{"formula": "Ru", "sg": "P63/mmc", "case": "randomly placed Mg atoms on Ru sites, 6.2 per 100 lattice sites", "xc": "r2SCAN on PBEsol geometries", "electronic density of states at the Fermi energy, N(EF) [states/(eV atom)]": 0.79}
{"formula": "titanium", "sg": "P6₃/mmc", "case": "suspended 0.79 nm diameter [0001]-oriented nanowire, 13 atoms per unit cell", "xc": "PBEsol on rescaled r2SCAN geometries", "remark": "partly reconstructed from the ideal cut; a lower magnetic state may have been missed", "electronic density of states at the Fermi energy, N(EF) [states/(eV atom)]": 1.06}